| crystal | symmetry | method | mean distance from K to its 7 nearest neighbours [Å] | mean distance from Tl to its 7 nearest neighbours [Å] |
|---|---|---|---|---|
| KTlLi3I5 | Cm | HSE06 | 3.628 | 3.626 |